First-principles data

| crystal | symmetry | system | method | remark | result |
|---|---|---|---|---|---|
| NaCsSe | P4/nmm | - | PBEsol | - | heat of formation -0.81 eV per atom |
| LaKAsCl | R3m | - | PBEsol | - | heat of formation -1.49 eV per atom |
| HfCaO₂F₂ | R3m | - | PBE | - | m_e* 1.63 m_e |
| InGa2As2Sb | I-4m2 | - | HSE06 | - | computed lowest direct band-gap energy E_dir 0.530 eV |
| ordered Sc₀.₄In₀.₂Al₀.₄N | R3̄m | - | MACE-MPA-0 (machine-learned potential) | - | VRH shear modulus G 110.8 GPa; isotropic Young's modulus in the Voigt–Reuss–Hill (VRH) scheme 282.8 GPa; c11 394.7 GPa; c12 159.4 GPa; c13 99.94 GPa; c33 390.9 GPa |
| CrGaP | P6̄2m | - | PET-OMat-S (machine-learned potential) | - | c44 39.89 GPa; Poisson's ratio ν_H in the Hill approximation 0.361; polycrystalline longitudinal sound velocity 5.674 km s⁻¹; v_t (polycrystal) 2.648 km s⁻¹; θ_D^el 375.4 K |
| ordered GeS₀.₁₂₅Se₀.₅Te₀.₃₇₅ | Pm | - | r²SCAN+rVV10 | - | heat of formation -0.13 eV per atom |
| Ba4Ti3O10 | Cmce | at 9 GPa | B3LYP | - | computed energy band gap 3.63 eV |
| ordered Si₁.₅Ge₀.₅C | P3m1 | - | PBE | - | volume per atom 13.3 Å3/atom |
| Mg3Sn | Pm-3m | - | PBE | doubtful | mean Fermi speed 9.717 10⁵ m/s |
| VS2 | Pbcn | - | MACE-MPA-0 (machine-learned potential) | - | heat of formation -0.74 eV per atom |
| ordered SrHf₀.₅Ti₀.₅O₃ | Pmm2 | biaxially strained by +1.2% in the (001) plane | PBEsol | - | volume per atom 13.1 Å3/atom |